Calculations on a-La2O3/a-HfO2 interface with a nearby oxygen vacancy (1.2 Å into the amorphous La2O3 from interface 1, total charge +1, reaction: H in the O vacancy → the vacancy + H on a nearby anion) with r²SCAN (remark: one path at one site in one model; an end point may not be fully relaxed; may include a change elsewhere in the stack; not checked against measurements) yield an ETS − EIS of 2.57 eV, a reverse activation energy of 0.16 eV and a reaction energy, ΔE of 2.41 eV.
With HSE, we obtain for a normal Ga-O bond near the interface of a-SiO2 on beta-Ga2O3(-201) (0.0 Å into the β-Ga2O3 from interface 1, total charge 0, reaction: Ga-O + H2O → Ga-OH + H-O) (remark: one path at one site in one model; the bonds that change differ from those named; not checked against measurements) an ETS − EIS of 0.34 eV, a reverse activation energy of 0.81 eV and a reaction energy, ΔE of -0.48 eV.
With RPBE, we obtain for an O vacancy near the interface of SiO2 on Si(001) (model 3) (0.9 Å into the Si from interface 1, total charge 0, reaction: Si-Si + H2O → Si-OH + H-Si) (remark: one path at one site in one model; the bonds that change differ from those named; the reactants have a lower arrangement; not checked against measurements) an ETS − EIS of 0.47 eV and a reaction energy, ΔE of -0.78 eV.
Calculations on a C DB (C3≡C•, central C on a top-layer Si site) near the SiO2/4H-SiC interface (polar faces, model 4) (0.9 Å into the 4H-SiC from interface 1, the Si face, (0001), of 4H-SiC against SiO2, total charge 0, reaction: C-H + NH3 → C-NH2 + H2) with HSE (remark: one path at one site in one model; the bonds that change differ from those named; not checked against measurements) yield an ETS − EIS of 3.90 eV, a reverse activation energy of 2.94 eV and a reaction energy, ΔE of 0.95 eV.
Calculations on an O vacancy in the near-interface region of SiO2 on polar-face Al0.25Ga0.75N (1.1 Å into the amorphous SiO2 from interface 2, the N face, (000-1), of Al0.25Ga0.75N against SiO2, total charge 0, reaction: Si-Si + H2O → Si-OH + H-Si) with r2SCAN+rVV10 (remark: one path at one site in one model; the bonds that change differ from those named; an end point may not be fully relaxed; more than one step, with one saddle converged; the reactants have a lower arrangement; not checked against measurements) yield an ETS − EIS of 1.66 eV.
Calculations on an O vacancy near the interface of orthorhombic HfO2(100) on amorphous SiO2 (1.9 Å into the amorphous SiO2 from interface 1, total charge +1, reaction: Si-H-Si → Si-Si + H on a nearby anion) with HISS (remark: one path at one site in one model; not checked against measurements) yield an ETS − EIS of 1.86 eV, a reverse activation energy of 3.82 eV and a reaction energy, ΔE of -1.96 eV.
Calculations on a normal Si-N bond in the near-interface region of Si3N4 on the polar faces of Al0.25Ga0.75N (1.1 Å into the amorphous Si3N4 from interface 2, the N face, (000-1), of Al0.25Ga0.75N against Si3N4, total charge 0, reaction: among the atoms of Si-N + a free H atom, a step that forms N-H) with r2SCAN+rVV10 (remark: one path at one site in one model; a more direct path may be much lower; an end point may not be fully relaxed; the start is hardly a minimum; the climb out of an intermediate well exceeds this barrier; more than one step, with one saddle converged; not checked against measurements) yield an ETS − EIS of 0.01 eV.